Calculated properties

r2SCAN+rVV10 gives the reaction H(g) + CH3* → CH4(g) (abstraction by a radical) at a surface C atom on otherwise H-passivated C(111) diamond surface (neighbouring C atom carrying H, lateral cell area 0.88 nm²) a net charge of the reacting H atom from Bader analysis of the transition state of -0.10 e.

r2SCAN+rVV10 predicts that the reaction O-H* + AlEt3 → O-AlEt2* + C2H6 (first ligand exchange) on amorphous InGaZnO4 with 6.9 OH per nm² (1.16 nm² cell) (remark: one patch of a glass that a learned potential made; charges from the smooth valence density) has an atoms-in-molecules (Bader) charge on the reacting hydrogen in the activated complex of 0.45 e, an atoms-in-molecules (Bader) charge on the reacting aluminum in the activated complex of 2.33 e and an atoms-in-molecules (Bader) charge on the reacting carbon in the activated complex of -0.54 e.